Computed values

Task: estimate the PBE0-D3(BJ)//ωB97X-D3(BJ) result for the gas-phase DEA reaction CHFClI + e⁻ → CHFI + Cl⁻ (remark: not checked against measurements).
Answer: E_th (thermochemical, 0 K) -0.16 eV

Q: What does ωB97M-V/SMD//B3LYP-D4 give for the intermediate in the aqueous cleavage of the Ge-Si bond of Ge(OSiH3)2(SiH3)-SiH3 (a cluster model of SiGe under its native oxide) by water (3 further explicit waters, in pure water, direct path with no adduct; at this point: with the bond broken and a new group on the center)?
A: The central Ge atomic charge (IAO) is 1.30 e and the intrinsic atomic orbital (IAO) charge of the departing silicon is -0.21 e.

Q: What does B3LYP-D4/C-PCM give for the second activated complex formed as HF acts with H3O⁺ to break the Ti–O bond of Ti(OH)3-OTi(OH)3 (a cluster mimicking TiO2) in aqueous solution (3 further explicit waters, etchant at 1 mol/L, its parts already together, a path on which the metal first binds the new group; at this point: H transfer)?
A: The Ti–O distance to the leaving group is 1.997 Å and the magnitude of the imaginary frequency ν‡ is 732 cm-1.

Q: What does transition-state theory on r2SCAN+rVV10 give for the reaction Si3H8(g) → SiH(SiH3)2* + H* (dissociative adsorption) at neighbouring atoms of two dimers in one row (bare Ge and bare Ge) on 2×1 reconstruction of the clean Si(001) surface (slab model with a 2.36 nm² lateral cell) (remark: this method missed its lab check on barriers; a state with two lone dangling bonds may have a lower, spin-polarized form)?
A: The log₁₀ of the rate of crossing the barrier from the gas, per free site, in s⁻¹, at p = 1 Torr and T = 400 °C is 1.7, the log₁₀ of the rate of crossing the barrier from the gas, per free site, in s⁻¹, at p = 1 Torr and T = 600 °C is 1.4, the log₁₀ of the rate of crossing the barrier from the gas, per free site, in s⁻¹, at p = 1 Torr and T = 800 °C is 1.4, the log₁₀ of the rate of crossing the barrier from the gas, per free site, in s⁻¹, at p = 1 Torr and T = 1000 °C is 1.3, the log10 k_ads→TS (k in s⁻¹) at 400 °C is 8.7 and the log10 k_ads→TS (k in s⁻¹) at 600 °C is 9.5.

Q: What does r2SCAN on HSE06 geometries give for the divacancy in diamond cubic silicon (charge -1, spin 1/2, about Cs symmetry, nucleus: Si with 3 Si at 2.34 to 2.35 Å, with the most spin) (remark: the ground state is unsure; may not be the lowest state of this charge; may be spin-contaminated; not the lowest state that a search found; the isotropic part lacks core polarization)?
A: The ²⁹Si Fermi contact term is -335 MHz and the A_dip(²⁹Si) (A∥ = A_iso + 2A_dip) is -39.5 MHz.

Q: What does ωB97M-V/SMD//B3LYP-D4 give for the aqueous cleavage of the Si-N bond of Si(OH)3-NHSiH3 (a cluster model of silicon nitride) by water (helped by acetic acid) (3 further explicit waters, etchant at 1 mol/L, associative path) (remark: this method missed its lab check)?
A: The ΔE_elec of the reactant complex vs. separated reactants is -52.4 kJ mol⁻¹, the E_el(TS1, Si-O formation) − E_el(separated reactants) is -19.7 kJ mol⁻¹, the electronic energy of the first intermediate (adduct) relative to the separated reactants is -44.4 kJ mol⁻¹, the electronic energy of the hydrogen-transfer transition state (TS2) referenced to the infinitely separated reactants is -43.3 kJ mol⁻¹, the electronic energy ΔE of intermediate 2 (adduct) referenced to the free reactants is -50.2 kJ mol⁻¹ and the electronic energy of TS3 (Si-N bond cleavage) relative to the separated reactants is -41.8 kJ mol⁻¹.

Q: What does r²SCAN give for zinc-blende SiC (3C, F-43m) containing 4.5×10²⁰ B atoms/cm³ in place of 0.926% of the C atoms (periodic dopants in the neutral charge state, lattice vectors of the r2SCAN-relaxed undoped host, spin-orbit effects omitted) (remark: not checked against measurements; its carriers are neither clearly free nor bound; the valence band edge is ill-defined)?
A: The theoretical mean energy of the majority-spin in-gap impurity band above the valence band maximum is 0.09 eV, the theoretical bottom of the majority-spin impurity band in the band gap, measured from the valence band maximum is 0.05 eV, the theoretical E_top − E_VBM of the majority-spin in-gap impurity band is 0.14 eV, the proportion of majority-spin in-gap impurity band states occupied by electrons is 89 %, the projection of the spin-up (majority) in-gap impurity band onto the B atom is 12 % and the contribution from the neighbours of B to the impurity band in the band gap (majority spin) is 11 %.

Task: estimate the LAK ΔSCF on r2SCAN geometries result for an In atom (with a share of the trapped electrons; neighbours O at 2.08, 2.13, 2.23 and 2.52 Å; nearest metal Ga at 2.69 Å; 1.69 Å from the defect) at an O vacancy (charge 0; the missing O was bonded to 1 In, 1 Ga and 1 Zn; nearest metals Ga at 1.5 Å, In at 1.7 Å, Zn at 2.3 Å, In at 3.2 Å and Zn at 3.4 Å) in amorphous 4:2:3 indium-gallium-zinc oxide (remark: not checked against measurements; a learned potential made the glass).
Answer: In 3d XPS binding energy shift vs. the mean over In atoms in the defect-free film -0.04 eV

Q: What does r2SCAN with spin–orbit coupling give for RhSi (Pnma) (r2SCAN structure, axes b < a < c)?
A: The Sharvin conductance per unit area through the (001) plane is 0.235 ×10¹⁵ S/m², the Sharvin conductance per unit area through the (100) plane is 0.116 ×10¹⁵ S/m², the Sharvin conductance per unit area through the (010) plane is 0.367 ×10¹⁵ S/m², the Sharvin conductance per unit area through the (110) plane is 0.324 ×10¹⁵ S/m², the Sharvin conductance per unit area through the (101) plane is 0.175 ×10¹⁵ S/m² and the Sharvin conductance per unit area through the (011) plane is 0.349 ×10¹⁵ S/m².

Q: What does rev-vdW-DF2 give for solid Mo(C5Me5)(CH2SiMe3)O2 (CH2SiMe3 has SMILES C[Si](C)(C)[CH2-]) (molecular crystal, space group Pnma, 4 formula units per primitive cell, hypothetical packing copied from the W analogue) (remark: this method missed its lab check on differences between like compounds; this functional's sublimation energies depend on the pseudopotentials)?
A: The energy of sublimation in the static-lattice approximation is 126.6 kJ mol⁻¹, the subl. enthalpy (298 K, ΔE_static − 2RT approximation) is 121.6 kJ mol⁻¹, the intermolecular cohesive energy (molecules fixed in their crystal conformation) is 136.0 kJ mol⁻¹ and the negative of the intramolecular strain energy in the crystal is -9.5 kJ mol⁻¹.

Q: What does ωB97M(2)//PBE0-D3(BJ) give for the gas-phase reaction [Zn(iBu)2]2 → 2 Zn(iBu)2 (remark: not checked against measurements; the dimer is a loose pair)?
A: The ΔH_diss(298 K) is 21.2 kJ mol⁻¹.

Task: estimate the rev-vdW-DF2 result for surface decomposition of CH2* to CH* + H* on the Al termination of θ-CuAl2(001) (remark: not checked against measurements).
Answer: ΔE_rxn (species adsorbed separately) 0.39 eV